An O atom (bonded to 1 In, 1 Ga and 2 Zn; 3.90 Å from the defect) at interstitial H (charge -1; as a hydroxyl; nearest metals In at 2.5 Å, In at 2.5 Å, In at 2.7 Å, Zn at 2.8 Å and Zn at 2.8 Å) in InGaZnO4 (amorphous, quench rate = 3 K/ps) was studied in LAK on r2SCAN geometries (remark: such values missed their lab check; a learned potential made the glass; it may ionize in a larger cell; metals trap two of the electrons, and in HSE06 such forms are almost never as stable as charge +1; includes a lasting rearrangement of the glass), where its ¹⁷O QCC (C_Q) equals 3.06 MHz.